Task: estimate the r2SCAN+rVV10 result for ZnHg₄As₂Cl₄ [#82].
Answer: formation energy -0.64 eV per atom